Relaxed structures from a DFT study of vanadium (V, which isn't a vacancy) on Al's site in AlN (P63mc)

They can include metastable forms and reference structures, such as a clean host or a free molecule. Learned potentials proposed many of the starting structures, and made any amorphous part.

A periodic cell (Al149N150V, charge +2), relaxed in HSE06:
300
Lattice="15.5237 0 0 -7.7618 13.4439 0 0 0 14.9044" pbc="T T T"
Al 9.262 1.82 0.015
Al 12.47 1.819 0.015
Al 10.866 4.489 0.002
Al 1.555 9.801 0.015
Al 4.654 9.801 0.015
Al -1.56 9.855 0.002
Al 7.768 9.855 0.002
Al -0.049 12.579 0.015
Al 6.258 12.579 0.015
N 3.104 12.548 1.788
N -0.003 1.792 1.894
N 3.104 1.793 1.893
N 6.211 1.792 1.894
N 9.313 1.791 1.892
N 12.419 1.791 1.892
N -1.553 4.48 1.893
N 1.552 4.482 1.893
N 4.657 4.482 1.893
N 7.762 4.48 1.893
N 10.866 4.479 1.896
N -3.105 7.17 1.895
N 0 7.171 1.893
N 3.104 7.173 1.894
N 6.208 7.171 1.893
N 9.313 7.17 1.895
N -4.658 9.86 1.895
N -1.551 9.861 1.896
N 1.554 9.86 1.892
N 4.654 9.859 1.892
N 7.759 9.86 1.896
N -6.211 12.548 1.893
N -3.104 12.548 1.893
N 0.001 12.55 1.892
N 6.207 12.55 1.892
Al 1.555 0.898 2.485
Al 4.653 0.898 2.485
Al 7.75 0.903 2.498
Al 13.982 0.903 2.498
Al 10.866 0.954 2.496
Al 0.002 3.588 2.485
Al 3.104 3.585 2.483
Al 6.206 3.588 2.485
Al 9.31 3.6 2.49
Al 12.421 3.601 2.49
Al -1.554 6.275 2.484
Al 1.551 6.271 2.485
Al 4.657 6.27 2.485
Al 7.762 6.275 2.484
Al 10.866 6.278 2.485
Al 3.104 8.95 2.498
Al -3.109 8.961 2.485
Al -0.012 8.953 2.49
Al 6.22 8.953 2.49
Al 9.317 8.961 2.485
Al -1.568 11.647 2.49
Al 1.502 11.623 2.496
Al 4.706 11.623 2.496
Al 7.776 11.647 2.49
Al -4.658 11.65 2.484
N 1.551 0.896 4.38
N 4.658 0.896 4.38
N 7.763 0.896 4.384
N 10.866 0.885 4.367
N 13.969 0.896 4.384
N -0.002 3.585 4.38
N 3.104 3.585 4.379
N 6.21 3.585 4.38
N 9.315 3.581 4.381
N 12.417 3.581 4.381
N -1.552 6.274 4.379
N 1.552 6.275 4.38
N 4.656 6.275 4.38
N 7.761 6.274 4.379
N 10.866 6.273 4.38
N -3.104 8.964 4.38
N 0.003 8.966 4.381
N 3.104 8.965 4.384
N 6.206 8.966 4.381
N 9.312 8.964 4.38
N -4.658 11.652 4.379
N -1.548 11.653 4.381
N 1.562 11.658 4.368
N 4.646 11.658 4.367
N 7.757 11.653 4.381
Al 0.004 1.796 4.972
Al 3.104 1.794 4.968
Al 6.204 1.796 4.972
Al 9.309 1.795 4.976
Al 12.423 1.795 4.976
Al -1.551 4.483 4.97
Al 1.553 4.481 4.968
Al 4.656 4.481 4.968
Al 7.759 4.483 4.97
Al 10.866 4.484 4.972
Al -3.105 7.17 4.968
Al -0.001 7.168 4.97
Al 3.104 7.165 4.972
Al 6.209 7.168 4.97
Al 9.314 7.17 4.968
Al -4.658 9.859 4.968
Al -1.555 9.858 4.972
Al 1.552 9.854 4.976
Al 4.656 9.854 4.976
Al 7.763 9.858 4.972
Al -6.208 12.549 4.97
Al -3.107 12.549 4.97
Al 3.104 12.548 4.989
Al -0.005 12.551 4.976
Al 6.213 12.551 4.976
N -0.002 1.792 6.868
N 3.104 1.792 6.864
N 6.21 1.792 6.868
N 9.316 1.79 6.87
N 12.415 1.79 6.869
N -1.554 4.481 6.866
N 1.551 4.482 6.864
N 4.657 4.482 6.864
N 7.762 4.481 6.866
N 10.866 4.48 6.867
N -3.105 7.17 6.865
N 0 7.171 6.866
N 3.104 7.172 6.868
N 6.209 7.171 6.866
N 9.313 7.17 6.865
N -4.658 9.86 6.865
N -1.552 9.86 6.867
N 1.553 9.863 6.87
N 4.656 9.863 6.87
N 7.76 9.86 6.867
N -6.211 12.548 6.866
N -3.104 12.548 6.866
N 0.003 12.547 6.87
N 3.104 12.548 6.878
N 6.205 12.547 6.869
Al 1.553 0.897 7.452
Al 4.655 0.897 7.452
Al 7.759 0.898 7.454
Al 10.866 0.901 7.461
Al 13.973 0.898 7.454
Al 0 3.587 7.452
Al 3.104 3.585 7.45
Al 6.208 3.587 7.452
Al 9.313 3.589 7.453
Al 12.419 3.589 7.453
Al -1.554 6.275 7.451
Al 1.551 6.273 7.452
Al 4.657 6.273 7.452
Al 7.762 6.275 7.451
Al 10.866 6.276 7.451
Al -3.107 8.962 7.451
Al -0.004 8.961 7.453
Al 3.104 8.96 7.454
Al 6.212 8.961 7.453
Al 9.315 8.962 7.451
Al 1.548 11.649 7.461
Al 4.661 11.649 7.461
Al -4.658 11.651 7.451
Al -1.556 11.65 7.453
Al 7.765 11.65 7.453
N 1.552 0.896 9.35
N 4.656 0.896 9.35
N -0.001 3.586 9.35
N 3.104 3.585 9.348
N 6.209 3.586 9.35
N -1.553 6.274 9.35
N 1.551 6.274 9.35
N 4.657 6.274 9.35
N 7.762 6.274 9.35
N 10.866 6.274 9.349
N -3.105 8.963 9.349
N 9.314 8.963 9.349
N -4.658 11.651 9.35
N 7.762 0.896 9.356
N 10.866 0.899 9.364
N 13.97 0.896 9.356
N 9.313 3.585 9.353
N 12.419 3.585 9.353
N 0 8.963 9.353
N 3.104 8.963 9.356
N 6.209 8.963 9.353
N -1.553 11.652 9.353
N 1.55 11.651 9.364
N 4.659 11.65 9.364
N 7.761 11.652 9.353
Al 0.005 1.796 9.932
Al 3.104 1.794 9.932
Al 6.203 1.796 9.932
Al 9.307 1.8 9.93
Al 12.425 1.8 9.93
Al -1.55 4.484 9.933
Al 1.553 4.481 9.932
Al 4.655 4.481 9.932
Al 7.759 4.484 9.933
Al 10.866 4.486 9.932
Al -3.106 7.171 9.932
Al -0.002 7.167 9.933
Al 3.104 7.164 9.932
Al 6.21 7.167 9.933
Al 9.314 7.171 9.932
Al -4.658 9.858 9.932
Al -1.557 9.857 9.932
Al 1.549 9.85 9.93
Al 4.659 9.85 9.93
Al 7.765 9.857 9.932
Al -6.207 12.549 9.933
Al -3.109 12.549 9.933
Al 3.104 12.548 9.911
Al -0.01 12.55 9.93
Al 6.218 12.55 9.93
N 0 1.793 11.833
N 3.104 1.793 11.832
N 6.208 1.793 11.833
N 9.315 1.791 11.845
N 12.417 1.791 11.845
N -1.553 4.481 11.834
N 1.552 4.481 11.832
N 4.656 4.481 11.832
N 7.762 4.48 11.834
N 10.866 4.481 11.833
N -3.105 7.17 11.832
N 0 7.171 11.834
N 3.104 7.17 11.833
N 6.208 7.171 11.834
N 9.314 7.17 11.832
N -4.658 9.859 11.832
N -1.552 9.86 11.833
N 1.553 9.861 11.845
N 4.655 9.861 11.845
N 7.761 9.859 11.833
N -6.211 12.548 11.834
N -3.104 12.548 11.834
N 0.002 12.548 11.845
N 3.104 12.548 11.832
N 6.206 12.548 11.845
Al 10.866 0.9 12.347
Al 1.549 11.65 12.346
Al 4.659 11.65 12.347
Al 1.556 0.897 12.414
Al 4.653 0.897 12.414
Al 7.75 0.903 12.411
Al 13.982 0.903 12.411
Al 0.002 3.588 12.414
Al 3.104 3.585 12.415
Al 6.206 3.588 12.414
Al 9.313 3.595 12.412
Al 12.419 3.595 12.412
Al -1.555 6.275 12.414
Al 1.551 6.27 12.414
Al 4.658 6.27 12.414
Al 7.763 6.275 12.414
Al 10.866 6.278 12.415
Al -3.108 8.961 12.415
Al -0.009 8.958 12.412
Al 3.104 8.95 12.411
Al 6.217 8.958 12.412
Al 9.317 8.961 12.415
Al -4.658 11.65 12.414
Al -1.562 11.647 12.412
Al 7.77 11.647 12.412
N 10.866 0.828 14.338
N 1.551 0.894 14.314
N 4.657 0.894 14.314
N 7.759 0.898 14.314
N 13.973 0.898 14.314
N -0.003 3.586 14.314
N 3.104 3.585 14.315
N 6.211 3.586 14.314
N 9.32 3.577 14.315
N 12.412 3.577 14.315
N -1.555 6.276 14.313
N 1.55 6.276 14.314
N 4.658 6.276 14.314
N 7.764 6.275 14.313
N 10.866 6.272 14.315
N -3.104 8.964 14.315
N 0.003 8.973 14.315
N 3.104 8.961 14.314
N 6.205 8.973 14.315
N 9.312 8.964 14.315
N -4.658 11.649 14.313
N -1.542 11.65 14.315
N 7.751 11.65 14.315
N 1.611 11.686 14.338
N 4.598 11.686 14.338
Al 0.016 1.803 14.903
Al 3.104 1.794 14.901
Al 6.192 1.803 14.903
Al -1.549 4.488 14.901
Al 1.553 4.481 14.901
Al 4.655 4.481 14.901
Al 7.757 4.488 14.901
Al -3.107 7.171 14.902
Al -0.004 7.164 14.901
Al 3.104 7.151 14.903
Al 6.212 7.164 14.901
Al 9.316 7.171 14.902
Al -4.658 9.857 14.902
Al -6.203 12.549 14.901
Al -3.113 12.549 14.901
V 3.104 12.548 14.883

A periodic cell (Al149N150V, charge +1, net moment 1 μB), relaxed in HSE06:
300
Lattice="15.5237 0 0 -7.7618 13.4439 0 0 0 14.9044" pbc="T T T"
N 0.001 1.795 1.895
N 3.104 1.793 1.895
N 6.209 1.793 1.895
N 9.312 1.795 1.895
N 12.418 1.799 1.897
N -1.552 4.483 1.896
N 1.553 4.481 1.895
N 4.656 4.481 1.896
N 7.76 4.481 1.895
N 10.865 4.483 1.896
N -3.105 7.172 1.896
N 0.001 7.171 1.896
N 3.104 7.166 1.896
N 6.208 7.166 1.896
N 9.312 7.171 1.896
N 4.657 9.848 1.917
N -4.658 9.862 1.895
N -1.553 9.862 1.895
N 1.552 9.861 1.896
N 7.761 9.861 1.896
N -3.105 12.55 1.895
N -6.212 12.551 1.894
N 0.002 12.551 1.894
N 3.111 12.563 1.888
N 6.202 12.563 1.888
V 4.656 11.637 2.432
Al 1.555 0.901 2.484
Al 4.656 0.898 2.482
Al 7.758 0.901 2.484
Al 10.863 0.936 2.496
Al 13.974 0.936 2.495
Al 0.001 3.591 2.483
Al 3.105 3.584 2.483
Al 6.208 3.584 2.483
Al 9.312 3.591 2.483
Al 12.418 3.598 2.484
Al -1.554 6.276 2.483
Al 1.547 6.268 2.484
Al 4.656 6.267 2.486
Al 7.766 6.268 2.484
Al 10.867 6.276 2.483
Al 3.068 8.936 2.496
Al 6.245 8.936 2.497
Al -3.105 8.963 2.482
Al -0.01 8.96 2.483
Al 9.323 8.96 2.483
Al 1.525 11.643 2.489
Al 7.788 11.643 2.489
Al -4.654 11.652 2.482
Al -1.557 11.652 2.482
N 4.656 11.641 4.337
N 1.55 0.896 4.381
N 4.656 0.896 4.38
N 7.763 0.896 4.381
N 10.868 0.896 4.382
N 13.969 0.896 4.382
N -0.002 3.585 4.38
N 3.104 3.585 4.38
N 6.209 3.585 4.38
N 9.315 3.585 4.38
N 12.418 3.585 4.381
N -1.553 6.275 4.38
N 1.551 6.273 4.38
N 4.656 6.274 4.382
N 7.762 6.273 4.38
N 10.866 6.275 4.38
N -3.105 8.964 4.379
N 0 8.963 4.38
N 3.101 8.959 4.382
N 6.212 8.959 4.382
N 9.313 8.963 4.38
N -4.658 11.652 4.379
N -1.552 11.652 4.379
N 1.551 11.65 4.376
N 7.762 11.65 4.376
Al 0.004 1.797 4.973
Al 3.105 1.793 4.968
Al 6.207 1.793 4.968
Al 9.309 1.797 4.973
Al 12.418 1.799 4.977
Al -1.553 4.484 4.969
Al 1.552 4.48 4.969
Al 4.656 4.478 4.969
Al 7.761 4.48 4.969
Al 10.866 4.484 4.969
Al -3.105 7.171 4.968
Al -0.002 7.169 4.969
Al 3.102 7.16 4.974
Al 6.211 7.16 4.974
Al 9.315 7.169 4.969
Al 4.656 9.828 4.975
Al -4.656 9.859 4.968
Al -1.555 9.859 4.968
Al 1.546 9.856 4.975
Al 7.767 9.856 4.975
Al -3.105 12.549 4.968
Al -6.204 12.55 4.971
Al -0.007 12.55 4.971
Al 3.083 12.555 4.97
Al 6.229 12.555 4.97
N -0.002 1.791 6.867
N 3.103 1.792 6.865
N 6.209 1.792 6.865
N 9.315 1.791 6.867
N 12.418 1.792 6.868
N -1.553 4.481 6.865
N 1.551 4.481 6.865
N 4.656 4.481 6.865
N 7.762 4.481 6.865
N 10.866 4.481 6.865
N -3.105 7.171 6.864
N 0 7.171 6.865
N 3.105 7.171 6.868
N 6.208 7.171 6.868
N 9.313 7.171 6.865
N -4.658 9.859 6.865
N -1.552 9.859 6.865
N 1.553 9.86 6.867
N 4.656 9.863 6.86
N 7.76 9.86 6.867
N -6.213 12.547 6.865
N -3.105 12.548 6.864
N 0.002 12.547 6.865
N 3.11 12.544 6.858
N 6.203 12.544 6.858
Al 1.553 0.897 7.453
Al 4.656 0.896 7.452
Al 7.76 0.897 7.453
Al 10.866 0.897 7.455
Al 13.97 0.897 7.455
Al -0.001 3.586 7.453
Al 3.104 3.585 7.452
Al 6.209 3.585 7.452
Al 9.314 3.586 7.453
Al 12.418 3.588 7.454
Al -1.554 6.275 7.452
Al 1.55 6.273 7.454
Al 4.656 6.272 7.455
Al 7.763 6.273 7.454
Al 10.866 6.275 7.452
Al -3.105 8.963 7.452
Al -0.003 8.962 7.454
Al 3.102 8.961 7.457
Al 6.211 8.961 7.457
Al 9.316 8.962 7.454
Al -4.657 11.651 7.452
Al -1.554 11.651 7.452
Al 1.551 11.651 7.456
Al 4.656 11.651 7.463
Al 7.762 11.651 7.456
N 1.551 0.896 9.35
N 4.656 0.896 9.349
N 7.761 0.896 9.35
N -0.001 3.585 9.35
N 3.104 3.585 9.349
N 6.209 3.585 9.349
N 9.314 3.585 9.35
N -1.553 6.274 9.349
N 10.866 6.274 9.349
N -3.105 8.963 9.349
N -4.658 11.652 9.349
N -1.552 11.652 9.349
N 10.866 0.894 9.352
N 13.97 0.894 9.352
N 12.418 3.585 9.35
N 1.552 6.274 9.351
N 4.656 6.274 9.352
N 7.761 6.274 9.351
N 0 8.963 9.351
N 3.106 8.964 9.353
N 6.207 8.964 9.353
N 9.313 8.963 9.351
N 1.554 11.652 9.353
N 4.656 11.651 9.357
N 7.759 11.652 9.353
Al 0.001 1.794 9.935
Al 3.105 1.793 9.935
Al 6.208 1.793 9.935
Al 9.312 1.794 9.935
Al 12.418 1.795 9.935
Al -1.553 4.483 9.935
Al 1.552 4.481 9.935
Al 4.656 4.48 9.936
Al 7.761 4.481 9.935
Al 10.866 4.483 9.935
Al -3.105 7.171 9.935
Al -0.001 7.17 9.936
Al 3.104 7.168 9.937
Al 6.209 7.168 9.937
Al 9.314 7.17 9.936
Al -4.657 9.859 9.935
Al -1.554 9.859 9.935
Al 1.55 9.858 9.937
Al 4.656 9.857 9.942
Al 7.762 9.858 9.937
Al -6.208 12.549 9.935
Al -3.105 12.549 9.934
Al -0.003 12.549 9.935
Al 3.103 12.549 9.942
Al 6.21 12.549 9.942
N 0 1.793 11.834
N 3.104 1.793 11.833
N 6.209 1.793 11.833
N 9.313 1.793 11.834
N 12.418 1.794 11.834
N -1.553 4.482 11.833
N 1.552 4.482 11.833
N 4.656 4.481 11.834
N 7.761 4.482 11.833
N 10.866 4.482 11.833
N -3.105 7.171 11.833
N -0.001 7.17 11.834
N 3.104 7.17 11.836
N 6.209 7.17 11.836
N 9.314 7.17 11.834
N -4.658 9.86 11.833
N -1.553 9.86 11.833
N 1.552 9.858 11.837
N 4.656 9.859 11.846
N 7.761 9.858 11.837
N -6.21 12.548 11.834
N -3.105 12.548 11.833
N -0.001 12.548 11.834
N 3.105 12.548 11.845
N 6.208 12.548 11.845
Al 1.553 0.898 12.417
Al 4.656 0.897 12.417
Al 7.759 0.898 12.417
Al 10.865 0.904 12.414
Al 13.972 0.904 12.414
Al 0 3.588 12.417
Al 3.104 3.585 12.418
Al 6.209 3.585 12.418
Al 9.313 3.588 12.417
Al 12.418 3.59 12.417
Al -1.554 6.275 12.418
Al 1.55 6.272 12.418
Al 4.656 6.271 12.418
Al 7.763 6.273 12.418
Al 10.867 6.275 12.418
Al -3.105 8.963 12.417
Al -0.004 8.961 12.418
Al 3.1 8.958 12.417
Al 6.213 8.958 12.417
Al 9.317 8.961 12.418
Al -4.656 11.652 12.417
Al -1.555 11.652 12.417
Al 1.545 11.65 12.415
Al 4.656 11.651 12.415
Al 7.767 11.65 12.415
N 1.551 0.897 14.317
N 4.656 0.897 14.316
N 7.762 0.897 14.317
N 10.866 0.901 14.318
N 13.97 0.901 14.318
N -0.001 3.587 14.316
N 3.104 3.586 14.317
N 6.209 3.586 14.317
N 9.314 3.587 14.316
N 12.418 3.588 14.317
N -1.553 6.275 14.317
N 1.551 6.274 14.317
N 4.656 6.274 14.318
N 7.762 6.274 14.317
N 10.866 6.275 14.317
N -3.105 8.963 14.316
N -0.001 8.963 14.317
N 3.103 8.962 14.324
N 6.21 8.962 14.324
N 9.314 8.963 14.317
N 4.656 11.649 14.337
N -4.657 11.652 14.316
N -1.553 11.652 14.316
N 1.549 11.651 14.319
N 7.764 11.651 14.319
Al 0.004 1.798 14.899
Al 3.106 1.794 14.901
Al 6.207 1.794 14.901
Al 9.309 1.798 14.899
Al 12.418 1.801 14.9
Al -1.552 4.485 14.901
Al 1.552 4.481 14.9
Al 4.656 4.479 14.902
Al 7.761 4.481 14.9
Al 10.865 4.485 14.901
Al -3.105 7.171 14.902
Al -0.002 7.169 14.901
Al 3.103 7.162 14.9
Al 6.21 7.162 14.9
Al 9.315 7.169 14.901
Al 4.656 9.846 14.867
Al -4.656 9.86 14.9
Al -1.555 9.86 14.9
Al 1.545 9.857 14.899
Al 7.768 9.857 14.899
Al -3.105 12.55 14.9
Al -6.204 12.551 14.898
Al -0.007 12.551 14.898
Al 3.093 12.556 14.862
Al 6.22 12.556 14.862

A periodic cell (Al149N150V, net moment 2 μB), relaxed in HSE06:
300
Lattice="15.5237 0 0 -7.7618 13.4439 0 0 0 14.9044" pbc="T T T"
Al 3.105 1.793 -0.001
Al 6.208 1.793 -0.001
Al -1.553 4.482 -0.001
Al 1.552 4.482 -0.001
Al 4.657 4.481 -0.001
Al 7.761 4.482 -0.001
Al 10.866 4.482 -0.001
Al -3.105 7.17 -0.001
Al -0.001 7.17 -0.001
Al 9.314 7.17 -0.001
Al -4.657 9.859 -0.001
Al -1.554 9.859 -0.001
Al -3.105 12.548 -0.001
N 0.01 1.807 1.896
N 3.106 1.794 1.897
N 6.207 1.794 1.897
N 9.303 1.807 1.896
N 12.418 1.794 1.898
N -1.553 4.483 1.898
N 1.553 4.481 1.896
N 4.656 4.479 1.897
N 7.761 4.481 1.896
N 10.866 4.483 1.898
N -3.105 7.17 1.897
N -0.002 7.169 1.898
N 3.097 7.154 1.896
N 6.216 7.154 1.896
N 9.315 7.17 1.898
N 4.656 9.77 1.873
N -4.656 9.859 1.898
N -1.554 9.859 1.898
N 1.551 9.859 1.898
N 7.763 9.859 1.898
N -3.105 12.549 1.896
N -0.019 12.55 1.896
N -6.192 12.55 1.896
N 3.026 12.593 1.873
N 6.287 12.593 1.873
V 4.656 11.652 2.423
Al 1.555 0.899 2.482
Al 4.656 0.897 2.483
Al 7.758 0.899 2.482
Al 10.851 0.919 2.487
Al 13.986 0.919 2.487
Al 0.002 3.592 2.485
Al 3.104 3.585 2.483
Al 6.209 3.585 2.483
Al 9.311 3.592 2.485
Al 12.418 3.588 2.484
Al -1.554 6.275 2.484
Al 1.547 6.268 2.485
Al 4.657 6.27 2.483
Al 7.766 6.268 2.485
Al 10.867 6.275 2.484
Al 3.092 8.939 2.487
Al 6.221 8.939 2.487
Al -3.105 8.962 2.484
Al -0.003 8.962 2.484
Al 9.316 8.962 2.484
Al -4.651 11.651 2.485
Al -1.56 11.651 2.485
Al 1.525 11.654 2.487
Al 7.788 11.654 2.487
N 1.552 0.897 4.382
N 4.657 0.896 4.382
N 7.761 0.897 4.382
N 10.864 0.901 4.384
N 13.973 0.901 4.384
N 0 3.587 4.383
N 3.104 3.585 4.382
N 6.209 3.585 4.382
N 9.313 3.587 4.383
N 12.418 3.586 4.382
N -1.553 6.274 4.382
N 1.55 6.273 4.383
N 4.657 6.273 4.382
N 7.763 6.273 4.383
N 10.867 6.274 4.382
N -3.105 8.962 4.382
N -0.001 8.963 4.382
N 3.102 8.959 4.384
N 6.211 8.959 4.384
N 9.314 8.963 4.382
N -4.656 11.651 4.383
N -1.555 11.651 4.383
N 1.547 11.651 4.384
N 4.657 11.652 4.427
N 7.766 11.652 4.384
Al 0.002 1.795 4.97
Al 3.105 1.793 4.968
Al 6.208 1.793 4.968
Al 9.311 1.795 4.97
Al 12.418 1.793 4.97
Al -1.553 4.482 4.968
Al 1.552 4.481 4.969
Al 4.657 4.481 4.968
Al 7.761 4.481 4.97
Al 10.866 4.482 4.968
Al -3.105 7.17 4.968
Al -0.001 7.17 4.968
Al 3.103 7.167 4.97
Al 6.21 7.167 4.97
Al 9.314 7.17 4.968
Al -4.657 9.859 4.968
Al -1.553 9.859 4.968
Al 1.551 9.859 4.97
Al 4.656 9.854 4.973
Al 7.762 9.859 4.97
Al -6.207 12.549 4.97
Al -3.105 12.548 4.97
Al -0.004 12.549 4.97
Al 3.1 12.55 4.973
Al 6.213 12.55 4.973
N 0 1.794 6.868
N 3.105 1.793 6.866
N 6.208 1.793 6.866
N 9.313 1.794 6.868
N 12.418 1.793 6.869
N -1.553 4.482 6.866
N 1.552 4.481 6.867
N 4.657 4.481 6.866
N 7.761 4.481 6.867
N 10.866 4.482 6.866
N -3.105 7.17 6.866
N -0.001 7.17 6.866
N 3.104 7.169 6.868
N 6.209 7.169 6.868
N 9.314 7.17 6.866
N -4.657 9.859 6.866
N -1.553 9.859 6.866
N 1.552 9.859 6.868
N 4.657 9.854 6.872
N 7.761 9.859 6.869
N -6.209 12.548 6.868
N -3.105 12.548 6.867
N -0.002 12.548 6.868
N 3.1 12.55 6.872
N 6.213 12.55 6.872
Al 4.657 11.652 7.447
Al 1.553 0.897 7.453
Al 4.657 0.897 7.452
Al 7.76 0.897 7.453
Al 10.865 0.897 7.455
Al 13.972 0.897 7.455
Al -0.001 3.586 7.452
Al 3.104 3.585 7.452
Al 6.209 3.585 7.452
Al 9.314 3.586 7.453
Al 12.418 3.586 7.452
Al -1.553 6.274 7.452
Al 1.551 6.274 7.452
Al 4.657 6.273 7.452
Al 7.762 6.274 7.452
Al 10.866 6.274 7.452
Al -3.105 8.963 7.452
Al -0.001 8.963 7.452
Al 3.104 8.962 7.455
Al 6.209 8.962 7.455
Al 9.314 8.963 7.452
Al -4.657 11.651 7.452
Al -1.554 11.651 7.452
Al 1.55 11.652 7.455
Al 7.763 11.652 7.455
N 1.553 0.897 9.35
N 4.657 0.897 9.35
N 7.76 0.897 9.35
N -0.001 3.586 9.35
N 3.104 3.585 9.35
N 6.209 3.585 9.35
N 9.314 3.586 9.35
N 12.418 3.586 9.349
N -1.553 6.274 9.35
N 1.551 6.274 9.35
N 4.657 6.273 9.35
N 7.762 6.274 9.35
N 10.866 6.274 9.35
N -3.105 8.963 9.35
N -0.002 8.962 9.349
N 9.315 8.962 9.349
N -4.657 11.651 9.35
N -1.553 11.651 9.35
N 4.656 11.652 9.35
N 10.866 0.897 9.354
N 13.971 0.897 9.353
N 3.104 8.963 9.353
N 6.209 8.963 9.353
N 1.552 11.652 9.353
N 7.762 11.652 9.354
Al 0.001 1.794 9.935
Al 3.105 1.793 9.936
Al 6.209 1.793 9.936
Al 9.312 1.794 9.935
Al 12.418 1.794 9.935
Al -1.553 4.482 9.936
Al 1.552 4.481 9.935
Al 4.657 4.481 9.936
Al 7.761 4.481 9.935
Al 10.866 4.482 9.936
Al -3.105 7.17 9.936
Al -0.001 7.17 9.936
Al 3.104 7.169 9.935
Al 6.209 7.169 9.935
Al 9.314 7.17 9.936
Al -4.657 9.859 9.936
Al -1.553 9.859 9.936
Al 1.55 9.858 9.935
Al 4.657 9.861 9.938
Al 7.763 9.858 9.935
Al -6.209 12.549 9.935
Al -3.105 12.548 9.935
Al -0.002 12.549 9.935
Al 3.106 12.547 9.938
Al 6.207 12.547 9.938
N 0.001 1.794 11.832
N 3.105 1.793 11.834
N 6.208 1.793 11.834
N 9.312 1.794 11.832
N 12.418 1.795 11.831
N -1.553 4.482 11.833
N 1.552 4.481 11.833
N 4.657 4.481 11.834
N 7.761 4.481 11.833
N 10.866 4.482 11.833
N -3.105 7.17 11.834
N -0.001 7.17 11.833
N 3.104 7.168 11.832
N 6.209 7.168 11.832
N 9.314 7.17 11.833
N -4.657 9.859 11.833
N -1.553 9.859 11.833
N 1.55 9.858 11.831
N 4.657 9.862 11.841
N 7.763 9.858 11.831
N -6.208 12.549 11.832
N -3.105 12.548 11.833
N -0.002 12.549 11.832
N 3.106 12.547 11.841
N 6.207 12.547 11.841
Al 1.552 0.897 12.419
Al 4.657 0.897 12.419
Al 7.761 0.897 12.419
Al 10.866 0.901 12.415
Al 13.971 0.901 12.415
Al 0 3.586 12.418
Al 3.104 3.585 12.419
Al 6.209 3.585 12.419
Al 9.313 3.586 12.418
Al 12.418 3.587 12.42
Al -1.553 6.274 12.42
Al 1.551 6.273 12.418
Al 4.657 6.273 12.419
Al 7.762 6.273 12.418
Al 10.866 6.274 12.42
Al -3.105 8.963 12.42
Al -0.002 8.962 12.42
Al 3.1 8.96 12.415
Al 6.213 8.96 12.415
Al 9.315 8.962 12.42
Al 1.548 11.65 12.415
Al 7.765 11.65 12.415
Al -4.657 11.652 12.418
Al -1.554 11.652 12.418
Al 4.656 11.652 12.433
N 1.552 0.897 14.317
N 4.657 0.896 14.317
N 7.761 0.897 14.317
N 10.865 0.906 14.309
N 13.972 0.906 14.309
N 0 3.588 14.315
N 3.104 3.585 14.317
N 6.209 3.585 14.317
N 9.313 3.588 14.315
N 12.418 3.587 14.318
N -1.554 6.274 14.317
N 1.55 6.273 14.315
N 4.657 6.274 14.317
N 7.764 6.273 14.315
N 10.867 6.274 14.317
N -3.105 8.962 14.317
N -0.002 8.962 14.318
N 3.097 8.957 14.309
N 6.216 8.957 14.309
N 9.315 8.962 14.318
N 1.543 11.648 14.309
N 7.77 11.648 14.309
N -4.655 11.651 14.315
N -1.555 11.651 14.315
N 4.656 11.652 14.352
Al 0.002 1.797 14.902
Al 9.311 1.797 14.902
Al 12.418 1.795 14.902
Al 3.101 7.166 14.902
Al 6.212 7.166 14.902
Al 4.657 9.835 14.89
Al 1.55 9.858 14.902
Al 7.763 9.858 14.902
Al -6.205 12.548 14.902
Al -0.006 12.548 14.902
Al 3.083 12.56 14.89
Al 6.23 12.56 14.89
